DFT results

Compound & Symmetry & Case & Method & Result \\
\hline
CsVBr3 & P63/mmc & bands: r2scan & constrained RPA (on r²SCAN's bands without spin) & cRPA Hubbard U for the frontier d bands 4.2 eV; J$_H$ (cRPA, frontier d bands) 0.43 eV; frontier d-band interaction-to-bandwidth ratio U/W (cRPA) 1.93; ratio of the intersite electron-transfer energy cost to the hopping-induced orbital broadening 3.73 \\
KCdSbTe2S & Cmc21 & - & DFT (r2SCAN) & ρ$_{calc}$ 4.80 g/cm³; ΔE vs. competing phases 39 meV per atom; E$_{coh}$ per atom 2.64 eV/atom \\
Rb$_2$Na$_3$TlO$_4$ & P2$_1$/m, no. 11 & - & DFT (r2SCAN) & formation energy -1.3 eV/atom \\
orthorhombic tungsten zinc boride (W4ZnB4) & Immm & - & DFT (PBE) & average volume per atom 11 Å3/atom \\
LiMn$_2$Br$_6$ & P1, no. 1 & - & r²SCAN+rVV10 & maximum magnetic moment on an individual atom 4.30 Bohr magnetons; magnetisation μ$_{0M}$ 0.46 T; magnitude of the spin polarization at the Fermi level 100 %; min(E$_{non}$-FM) − E$_{FM}$ 3.6 meV per magnetic atom \\
GdMg$_7$ & Im$\bar{3}$m, no. 229 & - & DFT (PBE) & maximum magnetic moment on an individual atom 7.32 Bohr magnetons; magnetisation μ$_{0M}$ 0.47 T; magnitude of the spin polarization at the Fermi level 3 %; min(E$_{non}$-FM) − E$_{FM}$ 2 meV per magnetic atom \\
Sr4PS2Cl & Cmmm & - & hybrid DFT (HSE06) & calculated VBM–CBM gap 2.2 eV \\
monoclinic lanthanum osmium iodide (La3OsI3) & P2_1/m & - & r²SCAN+rVV10 & average volume per atom 36 Å3/atom \\